Relaxed structures from a DFT study of an adatom of Pt on free-standing monolayer 1T-SnSe2

They can include metastable forms and reference structures, such as a clean host or a free molecule. Learned potentials proposed many of the starting structures, and made any amorphous part.

A slab (PtSe72Sn36, charge +2), relaxed in r2SCAN+rVV10:
109
Lattice="22.8928 0 0 -11.4464 19.8258 0 0 0 19" pbc="T T F"
Se 0.175 4.497 7.647
Se 18.904 4.498 7.644
Se 3.873 4.444 7.733
Se 7.65 4.42 7.742
Se 11.428 4.421 7.74
Se 15.205 4.445 7.728
Se 20.986 0.997 7.792
Se 5.736 1.073 7.789
Se 9.539 1.076 7.776
Se 13.342 1.073 7.786
Se 17.147 1.069 7.843
Se 9.539 7.741 7.766
Se 1.906 7.752 7.842
Se 5.74 7.754 7.78
Se 13.338 7.755 7.777
Se 17.172 7.753 7.838
Se 7.62 11.038 7.825
Se 11.458 11.038 7.825
Se 9.54 14.24 7.771
Se 1.928 1.067 7.851
Se -3.794 10.979 7.94
Se -0.019 10.978 7.941
Se 3.806 11.04 7.88
Se 15.272 11.041 7.879
Se -5.714 14.295 7.907
Se -1.907 14.276 7.912
Se 1.9 14.295 7.907
Se 5.735 14.357 7.905
Se 13.345 14.358 7.906
Se -7.639 17.601 7.89
Se -3.816 17.581 7.853
Se 0.001 17.581 7.851
Se 3.824 17.6 7.885
Se -1.906 7.634 7.968
Se 7.691 17.73 8.04
Se 11.388 17.732 8.045
Sn -1.908 3.401 8.608
Sn 5.793 3.302 9.328
Sn 9.539 3.298 9.33
Sn 13.285 3.302 9.324
Sn 2.068 3.351 9.318
Sn 17.008 3.35 9.312
Sn 7.65 6.619 9.343
Sn 11.429 6.619 9.342
Sn 9.539 16.299 9.303
Sn 0.077 6.611 9.448
Sn 19 6.612 9.443
Sn 3.876 6.656 9.356
Sn 15.202 6.656 9.352
Sn 5.733 9.927 9.415
Sn 9.539 9.913 9.381
Sn 13.346 9.927 9.414
Sn 7.607 13.188 9.442
Sn 11.473 13.188 9.442
Sn -7.563 19.814 9.43
Sn -3.793 19.812 9.381
Sn -0.02 19.813 9.38
Sn 3.751 19.814 9.425
Sn 1.921 9.918 9.483
Sn 17.159 9.918 9.481
Sn -7.617 13.214 9.483
Sn -3.808 13.204 9.509
Sn -0.006 13.204 9.509
Sn 3.804 13.215 9.483
Sn -9.503 16.52 9.523
Sn -5.702 16.506 9.467
Sn -1.907 16.506 9.453
Sn 1.889 16.506 9.464
Sn 5.689 16.523 9.519
Sn 0.139 0.109 9.591
Sn 18.945 0.111 9.58
Sn -1.907 9.906 9.554
Se 3.916 2.229 10.941
Se 7.658 2.213 10.93
Se 11.421 2.213 10.928
Se 15.162 2.23 10.936
Se 1.995 5.53 10.936
Se 5.749 5.505 10.915
Se 9.54 5.505 10.914
Se 13.33 5.505 10.912
Se 17.084 5.529 10.932
Se -1.907 5.154 10.952
Se 3.856 8.808 11.002
Se 7.645 8.806 10.957
Se 11.435 8.805 10.956
Se 15.224 8.807 10.999
Se 5.739 12.12 11.038
Se 9.539 12.12 10.986
Se 13.34 12.119 11.037
Se 7.687 15.459 11.031
Se 11.392 15.456 11.032
Se -5.684 18.732 11.01
Se -1.906 18.735 10.989
Se 1.873 18.733 11.007
Pt 20.986 2.626 11.081
Se -3.812 8.735 11.081
Se -0.002 8.736 11.083
Se -5.72 12.089 11.076
Se -1.907 12.103 11.109
Se 1.907 12.09 11.077
Se -7.61 15.4 11.074
Se -3.808 15.419 11.059
Se -0.005 15.42 11.058
Se 3.798 15.402 11.071
Se -9.46 18.708 11.088
Se 5.649 18.711 11.081
Se 0.503 2.301 11.185
Se 18.577 2.298 11.176
Se 20.986 0.089 11.356

A slab (PtSe72Sn36, charge +2), relaxed in r2SCAN+rVV10:
109
Lattice="22.8928 0 0 -11.4464 19.8258 0 0 0 19" pbc="T T F"
Se 2.075 1.213 7.757
Se 20.805 1.207 7.77
Se 11.436 17.425 7.75
Se 3.862 4.439 7.894
Se 7.666 4.401 7.947
Se 1.895 7.729 7.941
Se 5.745 7.718 7.917
Se 9.564 7.695 7.946
Se 3.8 11.025 7.944
Se 7.635 10.993 7.916
Se 11.468 10.984 7.942
Se 5.701 14.322 7.944
Se 9.533 14.262 7.89
Se 5.744 1.097 7.975
Se 9.546 1.093 8.013
Se 13.355 1.096 8.02
Se 17.159 1.092 7.998
Se -0.009 4.423 7.957
Se 11.469 4.393 7.989
Se 15.273 4.398 8.001
Se 19.078 4.421 7.993
Se -1.92 7.72 8.01
Se 13.376 7.695 7.986
Se 17.175 7.712 8.013
Se -3.827 11.03 8.035
Se -0.024 11.033 8.001
Se 15.273 11.012 8.006
Se -5.735 14.337 8.049
Se -1.933 14.335 8.044
Se 1.882 14.334 8.004
Se 13.37 14.301 7.965
Se -7.64 17.631 8.02
Se -0.018 17.628 8.041
Se 3.8 17.63 8.015
Se 7.61 17.623 7.957
Se -3.837 17.627 8.053
Sn -0.003 0.002 8.528
Sn 3.868 0.023 9.548
Sn 5.767 3.334 9.514
Sn -1.914 3.374 9.546
Sn 1.979 3.441 9.468
Sn 7.65 6.616 9.518
Sn 3.844 6.668 9.495
Sn 1.907 9.935 9.542
Sn 5.721 9.916 9.504
Sn 9.542 9.893 9.516
Sn 3.798 13.209 9.545
Sn 7.596 13.165 9.496
Sn 11.444 13.164 9.508
Sn 9.459 16.393 9.463
Sn 13.361 16.461 9.539
Sn 7.653 0.01 9.603
Sn 11.447 0.002 9.61
Sn 9.559 3.309 9.568
Sn 13.359 3.303 9.59
Sn 17.16 3.31 9.573
Sn -3.822 6.635 9.592
Sn 11.458 6.602 9.557
Sn 15.265 6.605 9.586
Sn 0.013 6.667 9.56
Sn -5.724 9.913 9.603
Sn -1.91 9.936 9.6
Sn 13.361 9.893 9.562
Sn -3.818 13.222 9.632
Sn -0.01 13.224 9.602
Sn 15.265 13.192 9.595
Sn -5.716 16.517 9.643
Sn -1.913 16.523 9.636
Sn 1.888 16.514 9.606
Sn 5.681 16.483 9.563
Sn 3.791 19.819 9.599
Sn 7.573 19.796 9.551
Pt 22.731 0.109 11.069
Se 3.784 2.233 11.066
Se 7.615 2.223 11.143
Se 19.154 2.163 11.11
Se 5.721 5.52 11.083
Se 9.536 5.514 11.126
Se 1.959 5.574 11.09
Se 3.831 8.829 11.097
Se 7.628 8.814 11.091
Se 11.441 8.812 11.123
Se 1.914 12.112 11.146
Se 5.719 12.095 11.098
Se 9.529 12.112 11.08
Se 13.331 12.119 11.136
Se 7.604 15.347 11.091
Se 11.408 15.427 11.059
Se 11.45 2.208 11.172
Se 15.293 2.191 11.169
Se 0.195 2.443 11.25
Se -1.867 5.503 11.165
Se 13.363 5.504 11.159
Se 17.197 5.488 11.165
Se -3.804 8.809 11.188
Se 0.014 8.828 11.153
Se 15.261 8.806 11.166
Se -5.737 12.116 11.198
Se -1.908 12.12 11.195
Se -7.666 15.437 11.189
Se -3.829 15.427 11.221
Se -0.004 15.418 11.198
Se 3.811 15.401 11.157
Se 9.445 18.444 11.229
Se -9.538 18.712 11.172
Se -5.758 18.745 11.194
Se -1.916 18.737 11.205
Se 1.917 18.717 11.194
Se 5.75 18.692 11.169

A slab (PtSe72Sn36, charge +2, net moment 2 μB), relaxed in r2SCAN+rVV10:
109
Lattice="22.8928 0 0 -11.4464 19.8258 0 0 0 19" pbc="T T F"
Se 2.078 1.199 7.772
Se 20.814 1.201 7.77
Se 11.447 17.428 7.773
Se 5.749 1.103 7.958
Se 9.547 1.102 7.983
Se 13.346 1.102 7.983
Se 17.143 1.104 7.958
Se -0.001 4.421 7.972
Se 3.832 4.429 7.955
Se 7.64 4.411 7.967
Se 11.446 4.409 7.975
Se 15.253 4.412 7.967
Se 19.061 4.429 7.956
Se -1.906 7.717 8.002
Se 1.906 7.717 8.002
Se 5.728 7.718 7.982
Se 9.541 7.71 7.975
Se 13.352 7.71 7.975
Se 17.165 7.718 7.982
Se -3.812 11.018 8.01
Se 0 11.017 8.019
Se 3.813 11.018 8.01
Se 7.628 11.009 7.984
Se 11.447 11.005 7.968
Se 15.265 11.009 7.984
Se -5.718 14.318 8.004
Se -1.906 14.319 8.02
Se 1.906 14.319 8.02
Se 5.718 14.318 8.004
Se 9.527 14.295 7.957
Se 13.366 14.297 7.959
Se -7.62 17.618 7.977
Se -3.812 17.619 8.004
Se 0 17.62 8.011
Se 3.811 17.62 8.004
Se 7.618 17.617 7.976
Sn -0.002 0.002 8.558
Sn 5.752 3.321 9.539
Sn 17.141 3.322 9.539
Sn -1.944 3.387 9.52
Sn 1.943 3.385 9.518
Sn 11.447 13.184 9.541
Sn 9.486 16.449 9.522
Sn -9.488 16.452 9.526
Sn -7.543 19.817 9.526
Sn 7.543 19.817 9.523
Sn 7.668 0 9.566
Sn 11.446 0.001 9.575
Sn 15.225 0 9.567
Sn 9.548 3.31 9.558
Sn 13.345 3.311 9.558
Sn -3.833 6.642 9.564
Sn 3.833 6.641 9.563
Sn 7.64 6.615 9.558
Sn 11.446 6.609 9.558
Sn 15.253 6.615 9.558
Sn 0 6.652 9.586
Sn -5.723 9.914 9.575
Sn -1.908 9.927 9.596
Sn 1.908 9.927 9.596
Sn 5.723 9.913 9.575
Sn 9.538 9.903 9.559
Sn 13.355 9.903 9.559
Sn -7.611 13.187 9.567
Sn -3.804 13.212 9.598
Sn 0 13.218 9.606
Sn 3.804 13.211 9.597
Sn 7.612 13.187 9.566
Sn -5.686 16.501 9.588
Sn -1.897 16.516 9.598
Sn 1.896 16.516 9.598
Sn 5.686 16.501 9.589
Pt 0 0.002 11.098
Se 3.777 2.184 11.083
Se 7.618 2.202 11.134
Se 11.447 2.206 11.145
Se 15.275 2.202 11.134
Se 19.116 2.183 11.083
Se -1.914 5.521 11.15
Se 1.913 5.52 11.149
Se 5.715 5.498 11.132
Se 9.536 5.506 11.137
Se 13.357 5.507 11.137
Se 17.178 5.498 11.133
Se 7.633 8.811 11.145
Se 11.446 8.816 11.138
Se 15.26 8.811 11.146
Se 9.544 12.129 11.134
Se 13.35 12.128 11.135
Se 11.445 15.464 11.085
Se 0.001 2.39 11.225
Se -3.82 8.812 11.166
Se 0 8.816 11.178
Se 3.82 8.812 11.165
Se -5.725 12.112 11.167
Se -1.908 12.115 11.184
Se 1.909 12.115 11.184
Se 5.725 12.112 11.167
Se -7.622 15.41 11.153
Se -3.811 15.418 11.18
Se 0 15.422 11.184
Se 3.812 15.418 11.18
Se 7.623 15.41 11.153
Se -9.378 18.633 11.23
Se 9.38 18.633 11.226
Se -5.708 18.723 11.153
Se -1.905 18.729 11.167
Se 1.905 18.729 11.167
Se 5.709 18.724 11.153

A slab (PtSe72Sn36), relaxed in r2SCAN+rVV10:
109
Lattice="22.8928 0 0 -11.4464 19.8258 0 0 0 19" pbc="T T F"
Se 2.07 1.197 7.792
Se 20.82 1.197 7.804
Se 11.445 17.436 7.789
Se -3.815 11.011 7.937
Se 0.001 11.014 7.933
Se 3.816 11.014 7.939
Se -5.717 14.309 7.94
Se -1.904 14.317 7.927
Se 1.908 14.319 7.932
Se -3.804 17.624 7.941
Se 0.003 17.625 7.936
Se 5.726 1.098 7.976
Se 9.54 1.106 7.953
Se 13.36 1.106 7.962
Se 17.171 1.097 7.995
Se 3.811 4.409 7.984
Se 7.624 4.4 7.966
Se 11.451 4.404 7.961
Se 15.274 4.399 7.977
Se 19.082 4.408 7.995
Se -0.002 4.45 7.976
Se -1.912 7.715 7.958
Se 1.911 7.716 7.955
Se 5.726 7.705 7.956
Se 9.541 7.709 7.957
Se 13.358 7.708 7.961
Se 17.169 7.703 7.962
Se 7.636 11.015 7.954
Se 11.448 11.023 7.963
Se 15.259 11.011 7.952
Se 5.72 14.313 7.952
Se 9.533 14.322 7.98
Se 13.36 14.32 7.974
Se -7.591 17.601 7.956
Se 3.809 17.626 7.956
Se 7.592 17.605 7.973
Sn 0.001 0 8.62
Sn 9.54 3.305 9.537
Sn 13.355 3.305 9.545
Sn 3.819 6.633 9.547
Sn 7.634 6.608 9.536
Sn 11.448 6.608 9.536
Sn 15.262 6.608 9.545
Sn -5.718 9.915 9.526
Sn -1.908 9.922 9.518
Sn 1.909 9.922 9.518
Sn 5.721 9.915 9.524
Sn 9.541 9.912 9.535
Sn 13.355 9.912 9.535
Sn -7.609 13.202 9.536
Sn -3.807 13.212 9.509
Sn 0.001 13.217 9.502
Sn 3.809 13.213 9.516
Sn 7.612 13.203 9.544
Sn -5.692 16.504 9.529
Sn -1.899 16.518 9.509
Sn 1.901 16.518 9.517
Sn 5.695 16.505 9.546
Sn -3.791 19.816 9.538
Sn 0.001 19.822 9.526
Sn 5.723 3.303 9.563
Sn 17.171 3.304 9.578
Sn -1.906 3.365 9.584
Sn 1.908 3.365 9.575
Sn -3.818 6.633 9.555
Sn 0.001 6.642 9.551
Sn 11.448 13.219 9.559
Sn -9.484 16.491 9.561
Sn 9.486 16.491 9.571
Sn -7.576 19.794 9.563
Sn 3.793 19.816 9.554
Sn 7.579 19.795 9.584
Pt 0.004 -0.002 11.118
Se 3.799 2.189 11.121
Se 7.639 2.197 11.117
Se 11.445 2.199 11.111
Se 15.253 2.2 11.132
Se 19.097 2.192 11.137
Se 5.727 5.514 11.12
Se 9.542 5.508 11.112
Se 13.351 5.51 11.118
Se 17.168 5.517 11.132
Se -1.92 5.583 11.143
Se 1.924 5.581 11.137
Se -3.821 8.836 11.112
Se 0.001 8.843 11.108
Se 3.823 8.833 11.109
Se 7.63 8.813 11.106
Se 11.448 8.81 11.111
Se 15.265 8.816 11.11
Se -5.707 12.103 11.102
Se -1.903 12.122 11.087
Se 1.903 12.12 11.09
Se 5.709 12.1 11.107
Se 9.535 12.111 11.117
Se 13.363 12.113 11.115
Se -7.57 15.372 11.121
Se -3.791 15.407 11.095
Se -0.001 15.414 11.087
Se 3.79 15.405 11.105
Se 7.576 15.37 11.133
Se 11.45 15.441 11.117
Se -5.65 18.696 11.122
Se -1.888 18.718 11.103
Se 1.885 18.718 11.111
Se 5.652 18.696 11.141
Se 0.005 2.41 11.211
Se -9.354 18.617 11.195
Se 9.363 18.617 11.208

A slab (PtSe72Sn36, net moment 2 μB), relaxed in r2SCAN+rVV10:
109
Lattice="22.8928 0 0 -11.4464 19.8258 0 0 0 19" pbc="T T F"
Se 2.106 1.211 7.785
Se 20.807 1.208 7.754
Se 11.455 17.409 7.777
Se 15.236 4.404 7.938
Se 19.046 4.419 7.905
Se -1.893 7.729 7.926
Se 13.341 7.709 7.945
Se 17.144 7.719 7.916
Se -3.808 11.018 7.925
Se 15.253 10.991 7.924
Se -5.7 14.32 7.931
Se 13.347 14.29 7.929
Se 5.714 1.097 7.996
Se 9.542 1.107 7.981
Se 13.341 1.103 7.971
Se 17.165 1.098 7.956
Se 0.009 4.437 7.953
Se 3.804 4.399 8.002
Se 7.613 4.399 7.992
Se 11.426 4.392 7.969
Se 1.913 7.724 7.975
Se 5.728 7.713 7.993
Se 9.514 7.708 7.978
Se 0.018 11.016 7.955
Se 3.827 11.022 7.99
Se 7.627 11.008 7.991
Se 11.429 11.004 7.958
Se -1.896 14.328 7.952
Se 1.932 14.328 7.98
Se 5.724 14.33 8.003
Se 9.536 14.325 7.987
Se -7.602 17.611 7.962
Se -3.801 17.616 7.968
Se 0.012 17.626 7.977
Se 3.827 17.612 7.991
Se 7.623 17.613 7.997
Sn 0.008 0.005 8.573
Sn 19.033 0.001 9.544
Sn 13.338 3.307 9.541
Sn 17.139 3.321 9.51
Sn -1.954 3.402 9.481
Sn -3.834 6.649 9.495
Sn 11.436 6.605 9.545
Sn 15.247 6.613 9.513
Sn -0.006 6.651 9.536
Sn -5.722 9.913 9.499
Sn -1.907 9.926 9.512
Sn 13.349 9.902 9.523
Sn -7.603 13.18 9.506
Sn -3.802 13.21 9.512
Sn 0.007 13.22 9.539
Sn 11.445 13.191 9.539
Sn -9.47 16.435 9.51
Sn -5.684 16.493 9.539
Sn -1.893 16.516 9.544
Sn 11.446 -0.001 9.557
Sn 15.244 0.001 9.559
Sn 5.72 3.303 9.579
Sn 9.53 3.303 9.564
Sn 1.895 3.356 9.579
Sn 3.816 6.626 9.575
Sn 7.625 6.605 9.571
Sn 1.911 9.927 9.553
Sn 5.723 9.914 9.572
Sn 9.533 9.902 9.558
Sn 3.817 13.218 9.574
Sn 7.625 13.206 9.582
Sn 1.91 16.522 9.564
Sn 5.71 16.515 9.591
Sn 9.519 16.496 9.575
Sn -7.582 19.79 9.577
Sn -3.795 19.817 9.566
Pt 0.165 0.058 11.094
Se 3.767 2.172 11.131
Se 7.62 2.203 11.149
Se 11.444 2.202 11.132
Se 15.264 2.225 11.114
Se 19.09 2.224 11.062
Se 9.529 5.5 11.139
Se 13.362 5.506 11.11
Se 17.159 5.512 11.079
Se -1.939 5.567 11.087
Se -3.827 8.833 11.083
Se -0.012 8.833 11.115
Se 3.809 8.828 11.15
Se 7.629 8.809 11.146
Se 11.451 8.817 11.12
Se 15.266 8.812 11.087
Se -5.704 12.09 11.087
Se -1.915 12.11 11.102
Se 1.909 12.117 11.136
Se 9.558 12.108 11.139
Se 13.357 12.104 11.098
Se -7.581 15.355 11.1
Se -3.795 15.398 11.113
Se 0.003 15.423 11.13
Se 11.475 15.432 11.093
Se -5.692 18.681 11.147
Se -1.892 18.711 11.138
Se 1.899 18.725 11.143
Se -0.128 2.435 11.204
Se 1.877 5.544 11.151
Se 5.718 5.496 11.155
Se 5.717 12.11 11.159
Se 3.809 15.42 11.157
Se 7.623 15.425 11.17
Se -9.346 18.49 11.246
Se 5.718 18.726 11.152
Se 9.46 18.708 11.174

A slab (PtSe72Sn36, charge +1, net moment 1 μB), relaxed in r2SCAN+rVV10:
109
Lattice="22.8928 0 0 -11.4464 19.8258 0 0 0 19" pbc="T T F"
Se 2.07 1.202 7.778
Se 20.806 1.205 7.791
Se 11.441 17.433 7.777
Se 3.844 4.424 7.92
Se 7.65 4.398 7.945
Se 1.901 7.723 7.928
Se 5.738 7.711 7.915
Se 9.556 7.7 7.938
Se 3.807 11.02 7.919
Se 7.638 11.001 7.914
Se 11.463 11.003 7.944
Se 5.709 14.318 7.927
Se 9.537 14.285 7.919
Se 5.73 1.093 7.978
Se 9.54 1.098 7.983
Se 13.357 1.101 7.988
Se 17.171 1.093 8.002
Se -0.008 4.435 7.959
Se 11.463 4.397 7.97
Se 15.279 4.396 7.99
Se 19.086 4.409 8.001
Se -1.92 7.72 7.974
Se 13.37 7.7 7.969
Se 17.171 7.708 7.987
Se -3.826 11.024 7.983
Se -0.017 11.025 7.953
Se 15.266 11.016 7.981
Se -5.731 14.328 8.002
Se -1.925 14.33 7.983
Se 1.89 14.329 7.953
Se 13.366 14.318 7.977
Se -7.623 17.619 8.003
Se -3.826 17.626 8.003
Se -0.014 17.628 7.984
Se 3.8 17.63 7.974
Se 7.603 17.617 7.959
Sn 22.884 0.006 8.579
Sn 5.751 3.32 9.528
Sn 9.553 3.307 9.547
Sn 1.953 3.411 9.503
Sn 7.644 6.612 9.511
Sn 11.455 6.604 9.538
Sn 0.005 6.657 9.538
Sn 3.834 6.654 9.499
Sn -1.911 9.93 9.549
Sn 1.907 9.929 9.509
Sn 5.721 9.915 9.491
Sn 9.542 9.9 9.51
Sn 13.359 9.9 9.545
Sn -0.007 13.222 9.54
Sn 3.801 13.211 9.508
Sn 7.601 13.179 9.498
Sn 11.447 13.186 9.526
Sn 9.469 16.429 9.502
Sn 1.891 16.516 9.55
Sn 5.684 16.493 9.537
Sn 7.65 0.001 9.575
Sn 11.446 0 9.566
Sn 13.36 3.304 9.564
Sn 17.171 3.304 9.581
Sn -1.902 3.368 9.579
Sn -3.82 6.634 9.571
Sn 15.265 6.605 9.564
Sn -5.723 9.915 9.565
Sn -7.622 13.201 9.574
Sn -3.815 13.218 9.572
Sn -9.514 16.485 9.568
Sn -5.708 16.513 9.595
Sn -1.908 16.521 9.573
Sn -7.585 19.823 9.569
Sn 3.792 19.817 9.572
Sn 7.579 19.789 9.58
Pt 22.742 0.088 11.095
Se 3.795 2.224 11.084
Se 7.628 2.216 11.127
Se 11.449 2.205 11.138
Se 15.272 2.194 11.15
Se 19.129 2.174 11.132
Se 5.724 5.522 11.085
Se 9.537 5.514 11.109
Se 13.355 5.507 11.134
Se 17.183 5.504 11.149
Se -1.894 5.554 11.148
Se 1.947 5.583 11.094
Se -3.811 8.826 11.145
Se 0.011 8.837 11.114
Se 3.828 8.834 11.08
Se 7.627 8.815 11.08
Se 11.44 8.811 11.108
Se 15.262 8.81 11.137
Se -1.903 12.121 11.134
Se 1.91 12.115 11.099
Se 5.711 12.095 11.08
Se 9.527 12.109 11.083
Se 13.342 12.112 11.125
Se 7.585 15.349 11.093
Se -0.001 15.414 11.135
Se 3.799 15.399 11.114
Se 11.418 15.428 11.083
Se 1.898 18.714 11.146
Se 5.691 18.689 11.148
Se 0.116 2.462 11.223
Se -5.723 12.111 11.153
Se -7.625 15.409 11.165
Se -3.81 15.417 11.162
Se 9.374 18.495 11.222
Se -9.476 18.689 11.174
Se -5.71 18.726 11.166
Se -1.903 18.727 11.154

A slab (PtSe72Sn36, charge +2), relaxed in HSE06:
109
Lattice="22.9362 0 0 -11.4681 19.8634 0 0 0 19" pbc="T T F"
Se 0.189 4.505 7.638
Se 18.928 4.505 7.633
Se 15.235 4.444 7.743
Se 9.557 14.257 7.743
Se 21.025 1.04 7.84
Se 5.746 1.078 7.814
Se 9.556 1.081 7.801
Se 13.367 1.076 7.808
Se 3.879 4.444 7.753
Se 7.662 4.423 7.767
Se 11.449 4.423 7.762
Se 9.555 7.745 7.773
Se 1.929 7.775 7.822
Se 5.755 7.76 7.783
Se 13.357 7.761 7.774
Se 17.187 7.776 7.813
Se 7.635 11.052 7.813
Se 11.476 11.052 7.809
Se 1.927 1.068 7.875
Se 17.185 1.069 7.867
Se -3.802 11.003 7.919
Se -0.018 11.002 7.923
Se 3.82 11.067 7.867
Se 15.294 11.068 7.859
Se -5.726 14.331 7.897
Se -1.91 14.312 7.905
Se 1.905 14.33 7.9
Se 5.749 14.394 7.896
Se 13.365 14.395 7.893
Se -7.655 17.644 7.897
Se -3.823 17.623 7.863
Se 0.001 17.622 7.862
Se 3.833 17.643 7.895
Se -1.909 7.632 7.954
Se 7.713 17.783 8.055
Se 11.402 17.785 8.059
Sn -1.911 3.461 8.623
Sn 5.802 3.307 9.342
Sn 9.557 3.304 9.344
Sn 13.311 3.306 9.333
Sn 2.065 3.354 9.323
Sn 17.048 3.354 9.314
Sn 7.664 6.63 9.345
Sn 11.45 6.63 9.34
Sn 3.887 6.667 9.346
Sn 15.227 6.666 9.334
Sn 9.557 16.314 9.265
Sn 0.102 6.636 9.399
Sn 19.012 6.637 9.392
Sn 5.744 9.946 9.393
Sn 9.557 9.929 9.36
Sn 13.37 9.945 9.385
Sn 17.185 9.945 9.443
Sn 7.619 13.209 9.41
Sn 11.496 13.209 9.408
Sn -1.911 16.54 9.444
Sn -7.58 19.853 9.437
Sn -3.801 19.852 9.39
Sn -0.02 19.852 9.387
Sn 3.759 19.854 9.432
Sn -1.911 9.929 9.519
Sn 1.929 9.945 9.451
Sn -7.636 13.245 9.451
Sn -3.816 13.233 9.479
Sn -0.005 13.233 9.482
Sn 3.815 13.246 9.456
Sn -5.715 16.541 9.454
Sn 1.894 16.541 9.454
Sn -9.527 16.559 9.507
Sn 5.705 16.56 9.507
Sn 0.132 0.121 9.609
Sn 18.985 0.124 9.599
Se 3.918 2.236 10.936
Se 7.673 2.216 10.93
Se 11.444 2.217 10.926
Se 15.196 2.237 10.928
Se -1.912 5.14 10.88
Se 5.757 5.522 10.904
Se 9.559 5.521 10.906
Se 13.359 5.522 10.895
Se 1.988 5.553 10.907
Se 17.125 5.553 10.898
Se 7.658 8.83 10.928
Se 11.459 8.83 10.924
Se 9.558 12.146 10.94
Se -3.822 8.755 11.023
Se -0.002 8.755 11.028
Se 3.858 8.831 10.965
Se 15.256 8.83 10.955
Se -5.733 12.114 11.027
Se 1.911 12.116 11.033
Se 5.749 12.143 10.996
Se 13.366 12.141 10.991
Se -7.63 15.426 11.038
Se -3.817 15.444 11.027
Se -0.004 15.445 11.028
Se 3.809 15.429 11.039
Se 7.708 15.476 10.988
Se 11.407 15.474 10.987
Se -5.697 18.762 10.997
Se -1.91 18.765 10.977
Se 1.878 18.764 10.994
Pt 21.025 2.62 11.103
Se -1.912 12.126 11.063
Se -9.48 18.738 11.075
Se 5.661 18.742 11.069
Se 0.498 2.303 11.184
Se 18.615 2.301 11.177
Se 21.024 0.114 11.367

A slab (PtSe72Sn36, charge +2), relaxed in HSE06:
109
Lattice="22.9362 0 0 -11.4681 19.8634 0 0 0 19" pbc="T T F"
Se 2.077 1.213 7.763
Se 20.859 1.201 7.811
Se 11.458 17.46 7.758
Se 3.867 4.446 7.893
Se 7.684 4.409 7.941
Se 1.893 7.745 7.948
Se 5.753 7.733 7.911
Se 9.584 7.709 7.939
Se 3.802 11.048 7.944
Se 7.648 11.015 7.91
Se 11.492 11.003 7.939
Se 9.551 14.29 7.89
Se 5.708 14.352 7.947
Se 5.757 1.097 7.976
Se 9.564 1.091 8.019
Se 13.386 1.095 8.031
Se 17.203 1.092 8.022
Se -0.014 4.425 7.98
Se 11.496 4.399 7.99
Se 15.308 4.404 8.013
Se 19.122 4.423 8.02
Se -1.925 7.733 8.029
Se 13.406 7.708 7.99
Se 17.212 7.724 8.031
Se 15.306 11.034 8.018
Se -0.03 11.055 8.011
Se 13.398 14.326 7.972
Se 1.88 14.363 8.011
Se 3.809 17.665 8.028
Se 7.628 17.663 7.977
Se -3.837 11.052 8.053
Se -5.751 14.37 8.07
Se -1.943 14.364 8.059
Se -7.673 17.673 8.05
Se -3.853 17.66 8.07
Se -0.022 17.661 8.052
Sn -11.456 19.856 8.538
Sn 3.878 0.038 9.542
Sn 5.784 3.344 9.494
Sn 1.989 3.455 9.463
Sn 7.667 6.629 9.495
Sn 11.482 6.613 9.539
Sn 3.852 6.685 9.479
Sn 5.731 9.935 9.483
Sn 9.56 9.909 9.495
Sn 1.909 9.956 9.532
Sn 3.802 13.234 9.531
Sn 7.606 13.187 9.478
Sn 11.465 13.181 9.492
Sn 9.473 16.415 9.457
Sn 13.374 16.483 9.536
Sn 7.667 0.012 9.598
Sn 11.468 0.002 9.606
Sn 9.58 3.315 9.551
Sn 13.387 3.309 9.582
Sn 17.195 3.315 9.575
Sn -1.911 3.383 9.568
Sn -3.827 6.647 9.602
Sn 15.296 6.616 9.582
Sn 0.014 6.684 9.562
Sn -5.736 9.931 9.606
Sn 13.387 9.908 9.551
Sn -1.916 9.957 9.602
Sn -3.829 13.249 9.636
Sn 15.292 13.217 9.597
Sn -0.013 13.251 9.597
Sn 1.889 16.545 9.601
Sn 5.688 16.511 9.56
Sn -1.92 16.555 9.636
Sn 7.587 19.825 9.57
Sn 3.8 19.855 9.602
Sn -5.732 16.551 9.654
Se 3.803 2.244 11.039
Se 5.734 5.532 11.049
Se 9.545 12.131 11.047
Se 11.427 15.445 11.034
Pt 22.736 0.127 11.085
Se 7.632 2.232 11.114
Se 11.473 2.215 11.148
Se 19.203 2.157 11.107
Se 9.553 5.526 11.092
Se 13.386 5.514 11.134
Se 1.97 5.589 11.07
Se 0.017 8.85 11.137
Se 3.841 8.847 11.068
Se 7.643 8.83 11.055
Se 11.459 8.827 11.092
Se 15.287 8.821 11.148
Se 1.918 12.136 11.123
Se 5.728 12.116 11.067
Se 13.351 12.137 11.112
Se 3.814 15.425 11.135
Se 7.615 15.367 11.068
Se 15.324 2.195 11.154
Se 0.227 2.452 11.242
Se -1.865 5.519 11.16
Se 17.229 5.495 11.154
Se -3.812 8.828 11.176
Se -5.752 12.143 11.185
Se -1.912 12.146 11.181
Se -0.005 15.447 11.181
Se -7.696 15.477 11.176
Se -3.839 15.459 11.212
Se 9.469 18.449 11.226
Se 5.757 18.72 11.16
Se -9.601 18.778 11.151
Se -5.784 18.789 11.178
Se -1.924 18.774 11.186
Se 1.917 18.752 11.176
